DFT results

Calculations on In1 Rb1 S2 (space group I4/mcm) with PBEsol yield an elastic tensor component C13 of 8.12 GPa, an elastic tensor component C33 of 91.95 GPa, an elastic tensor component C44 of 10.29 GPa, a ν_VRH of 0.259, a longitudinal wave velocity of the polycrystalline aggregate of 3.266 km s⁻¹ and an aggregate shear-wave velocity VS of 1.863 km s⁻¹.